Calculated properties

According to r²SCAN-D4/SMD//B3LYP-D4, the aqueous cleavage of the Sn-O bond of Sn(OH)3-OIn(OH)2(H2O) (a cluster model of an oxide of In, Ga, Zn or Sn, such as IGZO or ITO) by H2O2 (keeping its O-O bond) (with 3 extra explicit water molecules and 1 M etchant, route where the new group first attaches to the metal) (remark: this method missed its lab check; the metal has fewer neighbors than in many solids, so may react far more easily than its film; the metal may hold too few waters; ωB97M-V's barriers on metals are below measured ones; forms with a further bridge, which can be much lower, were left out) has a largest free energy barrier at 25 °C measured from the reactants or any preceding minimum of 51.0 kJ mol⁻¹ and a decadic logarithm of the Eyring–Polanyi rate per bond in s⁻¹ at 25 °C with etchant at 1 mol dm⁻³ of 3.9.
At the ωB97M-V/SMD//B3LYP-D4 level, the wet-etch step in which H3PO4 in water breaks the Ti-O bond of the TiO2 cluster model Ti(OH)F2-OTi(OH)3 (+3 explicit H₂O, c(etchant) = 1 mol/L, metal first coordinates the entering group, alternative to the most favorable path found) (remark: this method missed its lab check; the metal has fewer neighbors than in many solids, so may react far more easily than its film; the metal may hold too few waters; ωB97M-V's barriers on metals are below measured ones; forms with a further bridge, which can be much lower, were left out) shows a largest free energy barrier at 25 °C measured from the reactants or any preceding minimum of 59.2 kJ mol⁻¹.
At the TASK level, a V_S–F complex near the a-HfO2/1L-MoS2 interface (1.5 Å from interface 1, on the MoS2 monolayer side) (remark: one site in one model; one charge is only metastable; the same calculation in HSE06 missed its lab check) shows a thermodynamic charge transition level ε(0/-1) relative to the valence band maximum of monolayer MoS2 of 2.02 eV and a thermodynamic charge transition level ε(-1/-2) relative to the valence band maximum of monolayer MoS2 of 2.45 eV.
At the HSE06-D3(BJ)//r²SCAN+rVV10 level, a neutral As atom on Sb's site in clean AlSb(110) surface (A = 1.61 nm² per surface cell) (remark: r2SCAN+rVV10 missed its lab check) shows a segregation energy from the sixth atomic layer to the top atomic layer, negative if favourable of 0.06 eV, a 6th-to-2nd-layer segregation energy, negative when segregation is favoured of -0.06 eV, a ΔE_seg from layer 6 to layer 3, negative when the atom prefers layer 3 of 0.04 eV and an E_seg(6→4), negative = favourable of 0.00 eV.